Simulation summary

crystal  case  functional  remark  result
wurtzite ZnO doped with Y (4.17% of cation sites), charge-compensated by cation vacancies (2.08% of cation sites)  stress-free, one Zn45Y2O48 SQS, homogeneous ferroelectric reversal along the path through the layered-hexagonal nonpolar reference  r2SCAN+rVV10  includes an atom's hop to another site  spontaneous polarization (half the charge switched along c) 85.4 μC/cm²; mean travel of the anions relative to the cations 1.256 Å; effective charge of an anion over its travel -2.00 e
wurtzite AlN with Ga on 4.17% of the cation sites and Y on 4.17% of the cation sites  stress-free, one quasi-random Al44Ga2Y2N48 cell, uniform polarization reversal through the layered hexagonal structure  PBEsol  -  spontaneous polarization (half the charge switched along c) 130.3 μC/cm²